Calculated properties

The (010) surface of LuScAlN3 (Imm2) (6.8 Å film) was studied in r2SCAN, where its E<sub>vac</sub> − E<sub>VBM</sub> equals 3.72 eV.